First-principles data

- monoclinic La$_{4}$Y$_{2}$O$_{9}$ [C2/m, #12], at 10 GPa: r2SCAN electron band mass 1.13 m0
- trigonal NiZnSn$_{2}$ [P$\bar{3}$m1, #164], -2% biaxial strain in the (0001) plane: PBEsol electronic DOS g(E$_{F}$) 0.380 states/eV per atom, mean Fermi speed 9.019 10⁵ m/s, ⟨σ$_{∥}$⟩ (tension positive) -3.756 GPa
- Hf2TiO6 [P-3m1], on the lattice of Hf2ZrO6: LDA (VWN) computed smallest direct gap 1.745 eV
- monoclinic ScInN$_{2}$ [C2/m, #12], +2.25% biaxial strain in the (001) plane: LDA (remark: doubtful) E$_{strain}$ 14.90 meV/atom